Calculated properties

DFT (PBEsol) predicts that WCrPN in P3m1, No. 156 (remark: doubtful: it includes the strain energy of another functional's geometry) has an energy of mixing from WCrN2 and WCrP2 in the P3m1 structure of 143.0 meV/atom.